Computed values

## ScAl3C3 (R3m)
r2SCAN results
magnetic moment: 0.00 μ_B/atom

## Li₂InTe₂ (P3̄m1)
r2SCAN results
magnetic moment: 0.00 μ_B/atom

## Ga₄GeSb₂Te (I4̄2m)
HSE06+D3 results
magnetic moment: 0.00 μ_B/atom

## NbAlSb (P4/nmm)
r²SCAN+rVV10 results
magnetic moment: 0.00 μ_B/atom

## HfP₂ (Pnma)
r2SCAN results
magnetic moment: 0.00 μ_B/atom

## Bi₂Si₄O₁₁ (P2/c)
r2SCAN results
magnetic moment: 0.00 μ_B/atom

## Mo2O5 (Pmmn)
r²SCAN+U results
magnetic moment: 0.00 μ_B/atom

## alpha-NiMoO₄
r²SCAN+U+rVV10 results
remark: the magnetic order is undecided
magnetic moment: 0.33 μ_B/atom

## Tm₆MgSb₂ (P6̄2m)
r2SCAN results
remark: 4f moments left out; the magnetic order is undecided
magnetic moment: 0.01 μ_B/atom

## InAlSeS (C2/c)
r2SCAN results
magnetic moment: 0.00 μ_B/atom

## K₂Na₄Sr₁₂O₁₅ (P3̄m1)
r²SCAN+rVV10 results
magnetic moment: 0.00 μ_B/atom

## Ti2B (Fm-3m)
r2SCAN results
remark: the magnetic order is undecided
magnetic moment: 0.00 μ_B/atom

## MgSnO₃ (P3̄1c)
r2SCAN results
magnetic moment: 0.00 μ_B/atom

## 1T-IrTe₂
r²SCAN+rVV10 results
magnetic moment: 0.00 μ_B/atom

## Ni₃PtGe₄ (Pm)
r2SCAN results
magnetic moment: 0.00 μ_B/atom

## TiS2 (C2/m)
r²SCAN+rVV10 results
magnetic moment: 0.00 μ_B/atom